First-principles data

r²SCAN gives the (100) surface of Y3Rh (No. 62) (thickness t = 3.5 Å) a work function Φ of 3.0 eV.